PET-OMat-S (machine-learned potential) gives MgPtCu2 in P4/mmm an elastic constant C44 of 80.50 GPa, a Poisson's ratio (Hill average) of 0.305, a longitudinal speed of sound in a polycrystal of 4.494 km/s, a transverse speed of sound in a polycrystal of 2.379 km/s and an elastic Debye temperature of 328.9 K. MACE-MPA-0 (machine-learned potential) gives tetragonal Li2O4SrTi in I-42m an elastic constant C44 of 34.72 GPa, a Poisson's ratio (Hill average) of 0.290, a longitudinal speed of sound in a polycrystal of 6.003 km/s, a transverse speed of sound in a polycrystal of 3.266 km/s and an elastic Debye temperature of 467.2 K. MACE-MPA-0 (machine-learned potential) predicts that Ca2PdSe in R-3m has an elastic constant C44 of 29.87 GPa, a Poisson's ratio (Hill average) of 0.278, a longitudinal speed of sound in a polycrystal of 4.175 km/s, a transverse speed of sound in a polycrystal of 2.316 km/s and an elastic Debye temperature of 257.6 K. PET-OMat-S (machine-learned potential) gives BeCdHgS3 in P3m1 an elastic constant C44 of 20.89 GPa, a Poisson's ratio (Hill average) of 0.360, a longitudinal speed of sound in a polycrystal of 3.970 km/s, a transverse speed of sound in a polycrystal of 1.859 km/s and an elastic Debye temperature of 221.5 K. LDA gives tetragonal AgGaHg2Te4 in I-42m an elastic constant C44 of 23.68 GPa, a highest zone-centre vibration of the computed cell of 197.1 cm⁻¹, a Poisson's ratio (Hill average) of 0.348, a longitudinal speed of sound in a polycrystal of 3.177 km/s, a transverse speed of sound in a polycrystal of 1.533 km/s and an elastic Debye temperature of 162.3 K. PBEsol predicts that rhombohedral Al3GaZr2 in R-3m has an elastic constant C44 of 96.70 GPa, a Poisson's ratio (Hill average) of 0.186, a longitudinal speed of sound in a polycrystal of 6.792 km/s, a transverse speed of sound in a polycrystal of 4.217 km/s and an elastic Debye temperature of 537.5 K. PBEsol predicts that tetragonal CrTa2Ti in P4/mmm has an elastic constant C44 of -10.36 GPa. MACE-MPA-0 (machine-learned potential) gives PtNi2Ge4 in R-3m an elastic constant C44 of 54.50 GPa, a Poisson's ratio (Hill average) of 0.349, a longitudinal speed of sound in a polycrystal of 4.435 km/s, a transverse speed of sound in a polycrystal of 2.137 km/s and an elastic Debye temperature of 285.3 K. PET-OMAD-S (machine-learned potential) predicts that HgCd2S2Se in I-4m2 has an elastic constant C44 of 20.29 GPa, a Poisson's ratio (Hill average) of 0.386, a longitudinal speed of sound in a polycrystal of 3.491 km/s, a transverse speed of sound in a polycrystal of 1.502 km/s and an elastic Debye temperature of 170.6 K. PET-MAD-S 1.6 (machine-learned potential) predicts that tetragonal Ga6InP7 in I-4m2 has an elastic constant C44 of 60.17 GPa, a Poisson's ratio (Hill average) of 0.246, a Vickers hardness (empirical estimate) of 7.022 GPa, a longitudinal speed of sound in a polycrystal of 5.707 km/s, a transverse speed of sound in a polycrystal of 3.310 km/s and an elastic Debye temperature of 396.6 K. PBEsol gives cubic MnPbRhTi in F-43m an elastic constant C44 of 82.39 GPa, a Poisson's ratio (Hill average) of 0.323, a longitudinal speed of sound in a polycrystal of 5.054 km/s, a transverse speed of sound in a polycrystal of 2.583 km/s and an elastic Debye temperature of 348.5 K. PBEsol gives cubic CuPtSnZr in F-43m an elastic constant C44 of 59.85 GPa and a Poisson's ratio (Hill average) of 0.408. SevenNet-0 (machine-learned potential) gives rhombohedral AsCuOSi in R3m an elastic constant C44 of 12.49 GPa, a Poisson's ratio (Hill average) of 0.393, a longitudinal speed of sound in a polycrystal of 4.407 km/s, a transverse speed of sound in a polycrystal of 1.851 km/s and an elastic Debye temperature of 244.6 K. PBEsol gives trigonal BGa4InSb6 in P3m1 an elastic constant C44 of 26.39 GPa, a Poisson's ratio (Hill average) of 0.269, a Vickers hardness (empirical estimate) of 4.372 GPa, a longitudinal speed of sound in a polycrystal of 4.018 km/s, a transverse speed of sound in a polycrystal of 2.258 km/s and an elastic Debye temperature of 247.3 K. PBEsol predicts that In4NP2As in P-4m2 has an elastic constant C44 of 39.52 GPa, a Poisson's ratio (Hill average) of 0.318, a Vickers hardness (empirical estimate) of 4.657 GPa, a longitudinal speed of sound in a polycrystal of 4.590 km/s, a transverse speed of sound in a polycrystal of 2.371 km/s and an elastic Debye temperature of 277.6 K. SevenNet-l3i5 (machine-learned potential) predicts that tetragonal CuNb3Ru4 in I4/mmm has an elastic constant C44 of 62.62 GPa, a Poisson's ratio (Hill average) of 0.409, a longitudinal speed of sound in a polycrystal of 5.376 km/s, a transverse speed of sound in a polycrystal of 2.111 km/s and an elastic Debye temperature of 286.5 K. MACE-MPA-0 (machine-learned potential) predicts that ZrCuIn2 in P4/mmm has an elastic constant C44 of 65.69 GPa, a Poisson's ratio (Hill average) of 0.259, a longitudinal speed of sound in a polycrystal of 4.467 km/s, a transverse speed of sound in a polycrystal of 2.547 km/s and an elastic Debye temperature of 311.8 K. PBEsol gives rhombohedral BaPt3 in R-3m an elastic constant C44 of 4.12 GPa and a Poisson's ratio (Hill average) of 0.322. SevenNet-l3i5 (machine-learned potential) gives tetragonal AuCaSnZn2 in I4mm an elastic constant C44 of 7.69 GPa, a Poisson's ratio (Hill average) of 0.429, a longitudinal speed of sound in a polycrystal of 2.923 km/s, a transverse speed of sound in a polycrystal of 1.031 km/s and an elastic Debye temperature of 124.4 K. PET-OMat-S (machine-learned potential) predicts that tetragonal CoIrSi2Sr in I-4m2 has an elastic constant C44 of 80.46 GPa, a Poisson's ratio (Hill average) of 0.190, a longitudinal speed of sound in a polycrystal of 4.856 km/s, a transverse speed of sound in a polycrystal of 3.003 km/s and an elastic Debye temperature of 380.5 K. optB88-vdW predicts that tetragonal AlGa2InSb4 in P-42m has an elastic constant C44 of 29.30 GPa, a Poisson's ratio (Hill average) of 0.265, a Vickers hardness (empirical estimate) of 3.534 GPa, a longitudinal speed of sound in a polycrystal of 3.834 km/s, a transverse speed of sound in a polycrystal of 2.167 km/s and an elastic Debye temperature of 226.0 K. PET-OMAD-S (machine-learned potential) gives rhombohedral In2SSe in R3m an elastic constant C44 of 18.92 GPa, a Poisson's ratio (Hill average) of 0.291, a longitudinal speed of sound in a polycrystal of 3.528 km/s, a transverse speed of sound in a polycrystal of 1.914 km/s and an elastic Debye temperature of 219.9 K. PET-OMAD-S (machine-learned potential) predicts that tetragonal AsIn5Sb4 in I-4m2 has an elastic constant C44 of 27.26 GPa, a Poisson's ratio (Hill average) of 0.300, a Vickers hardness (empirical estimate) of 3.007 GPa, a longitudinal speed of sound in a polycrystal of 3.508 km/s, a transverse speed of sound in a polycrystal of 1.874 km/s and an elastic Debye temperature of 193.8 K. SevenNet-l3i5 (machine-learned potential) gives tetragonal InNi2Sn in P4/mmm an elastic constant C44 of 9.90 GPa, a Poisson's ratio (Hill average) of 0.465, a longitudinal speed of sound in a polycrystal of 3.505 km/s, a transverse speed of sound in a polycrystal of 0.892 km/s and an elastic Debye temperature of 120.5 K. SevenNet-0 (machine-learned potential) gives rhombohedral Cu3La2Ru in R-3m an elastic constant C44 of 22.56 GPa, a Poisson's ratio (Hill average) of 0.416, a longitudinal speed of sound in a polycrystal of 3.745 km/s, a transverse speed of sound in a polycrystal of 1.418 km/s and an elastic Debye temperature of 181.4 K. MACE-MPA-0 (machine-learned potential) gives hexagonal Co2ILa2 in P-6m2 an elastic constant C44 of 16.11 GPa, a Poisson's ratio (Hill average) of 0.339, a longitudinal speed of sound in a polycrystal of 3.232 km/s, a transverse speed of sound in a polycrystal of 1.597 km/s and an elastic Debye temperature of 180.1 K. PET-OMAD-S (machine-learned potential) gives rhombohedral AsB2Sb in R3m an elastic constant C44 of 75.66 GPa, a Poisson's ratio (Hill average) of 0.207, a Vickers hardness (empirical estimate) of 12.47 GPa, a longitudinal speed of sound in a polycrystal of 6.222 km/s, a transverse speed of sound in a polycrystal of 3.783 km/s and an elastic Debye temperature of 496.9 K. PBEsol predicts that cubic Cu (copper) in Fm-3m has an elastic constant C44 of 91.67 GPa, a Poisson's ratio (Hill average) of 0.341, a longitudinal speed of sound in a polycrystal of 5.110 km/s, a transverse speed of sound in a polycrystal of 2.511 km/s and an elastic Debye temperature of 373.4 K. In the lab, it shows a C44 of 75.4 GPa (fcc), a Poisson's ratio of 0.33 (polycrystal, cast), a longitudinal speed of sound of 5010 m/s (298 K, rolled), a transverse speed of sound of 2.27 km/s (298 K) and a Debye temperature of 340 K (approximate value). PET-OMat-S (machine-learned potential) gives tetragonal CaSe6Sr in P-4 an elastic constant C44 of 16.69 GPa, a Poisson's ratio (Hill average) of 0.282, a longitudinal speed of sound in a polycrystal of 3.551 km/s, a transverse speed of sound in a polycrystal of 1.957 km/s and an elastic Debye temperature of 220.6 K. PET-OMat-S (machine-learned potential) gives tetragonal AlNi2Y in P4/mmm an elastic constant C44 of 39.38 GPa, a Poisson's ratio (Hill average) of 0.355, a longitudinal speed of sound in a polycrystal of 4.785 km/s, a transverse speed of sound in a polycrystal of 2.269 km/s and an elastic Debye temperature of 304.5 K. SevenNet-0 (machine-learned potential) gives trigonal CaO6TeTi in P312 an elastic constant C44 of 31.80 GPa, a Poisson's ratio (Hill average) of 0.307, a longitudinal speed of sound in a polycrystal of 5.782 km/s, a transverse speed of sound in a polycrystal of 3.052 km/s and an elastic Debye temperature of 428.9 K. PET-OMat-S (machine-learned potential) gives hexagonal AgC2SbTi4 in P-6m2 an elastic constant C44 of 44.83 GPa, a Poisson's ratio (Hill average) of 0.300, a longitudinal speed of sound in a polycrystal of 5.644 km/s, a transverse speed of sound in a polycrystal of 3.018 km/s and an elastic Debye temperature of 409.5 K.